Simulation summary

PBE+D3(BJ) run on MgAl₂S₂Se₂ (R-3m), under biaxial strain of -1.6% in the (0001) plane finished: m_e* = 0.43 mₑ
PBE run on CdZnS₂ (P-4m2) finished: m_e* = 0.14 mₑ
PBE run on SrBiCuSe3 (Cmcm), on the lattice of SrBiCuS3 (remark: doubtful) finished: m_e* = 0.27 mₑ
r2SCAN run on VReTe₄, nanosheet finished: m_e* = 0.80 mₑ
PBEsol run on Mg₂Zn₂S₃Se (P3m1) finished: m_e* = 0.18 mₑ
r2SCAN run on InGaAlP₃ (Cm), ε_[010] = -3%, uniaxial (remark: doubtful) finished: m_e* = 0.36 mₑ
PBEsol run on γ-lithium aluminate, (001) in-plane biaxial strain of +1.6%, no out-of-plane cell relaxation finished: m_e* = 0.47 mₑ
r2SCAN run on Ge₃Si₇ (Cm) finished: m_e* = 0.26 mₑ
r2SCAN run on potassium tantalate (Pm-3m), ε_[111] = -1.5%, uniaxial (remark: doubtful: the result may have an error that comes from the set-up or the analysis) finished: m_e* = 0.43 mₑ; vs lab value: unstrained KTaO3 (perovskite, Pm-3m): electron mass 0.8 m_e (density-of-states, Seebeck coefficient)
PBE run on NbVO₅ (Cm), applied [010]–[100] shear of +6.75% finished: m_e* = 1.60 mₑ
PBE run on BaAlSiH (P3m1), under biaxial strain of -1% in the (0001) plane finished: m_e* = 0.30 mₑ
r2SCAN run on Hf₄Pt₃NiGe₄ (R3m) finished: m_e* = 1.12 mₑ